Calculated properties

| Formula | Symmetry | Case | Method | Remark | Result |
|---|---|---|---|---|---|
| Ag6La5Sr | Cmmm | - | WC | - | mean density of states in a window of roughly ±0.4 eV centred on E_F 1.004 states/eV per atom |
| (100)-oriented Al8Ag surface | I4/mmm | d_slab = 12.8 Å | r2SCAN+SOC | - | surface energy 1.10 J/m^2 |
| TiLa2N2Te2 | I4/mmm | - | hybrid DFT (HSE06) | - | computed bandgap energy 0.50 eV |
| niobium oxide dibromide (NbOBr2) | C2 | - | r2SCAN+D3(BJ) | - | cell volume per atom 23.0 A^3/atom |
| Sr3In2As4 | C2/m | (110) surface, 12.1 Å film | hybrid DFT (HSE06) | - | computed direct band gap 1.416 eV |
| NiPt2W | I4/mmm | - | hybrid DFT (HSE06) | - | mean density of states in a window of roughly ±0.2 eV centred on E_F 0.458 states/eV per atom; ⟨v_F⟩ 4.638 10⁵ m/s |
| GaMoO4 | I4_1md | - | DFT (r2SCAN) | - | total magnetic moment per atom 0.17 μB/atom |
| (100)-oriented SrTeF6 surface | C2/m | d_slab = 8.9 Å | mBEEF | - | conduction band minimum below the vacuum level 2.58 eV |
| CoNiGe | Pmc21 | - | DFT (PBEsol) | - | cell volume per atom 11.2 A^3/atom |
| (11-20)-oriented Mg2SrAs2 surface | P-3m1 | d_slab = 4.4 Å | HISS | - | conduction band minimum below the vacuum level 2.62 eV |
| ordered Sn0.125Ge0.25Si0.625 | Pmm2 | neutral vacancy on the germanium sublattice (VGe) (site 2 of 2), 32 atoms per supercell, pure elements as reference | AM05 | doubtful: it includes the strain energy of another functional's geometry | formation energy E_f 2.69 eV |
| (010)-oriented Zn2Ir3Y3Mg surface | Amm2 | d_slab = 12.2 Å | hybrid DFT (HSE06) | doubtful: it includes the strain energy of another functional's geometry | surface energy 1.41 J/m^2 |
| Al16Pt7Ti6 | Fm-3m | silicon dopant on an aluminum site (SiAl) (13-fold site), 1/16 substitution | DFT (r2SCAN) | - | mean density of states in a window of roughly ±0.4 eV centred on E_F 0.286 states/eV per atom |
| Ti3ZrC2Se2 | P3m1 | - | optPBE-vdW | - | C33 299.2 GPa; C44 127.7 GPa; ν (Hill average) 0.209 |
| L12 Pt3Ti | - | zinc dopant on a titanium site (ZnTi), 1/8 substitution | DFT (PBEsol) | doubtful | ΔE_sub 1.13 eV |
| (110)-oriented GeSi2 surface | I4_1/amd | 6.9 Å slab, dangling bonds saturated with H | HISS | - | computed bandgap energy 2.67 eV |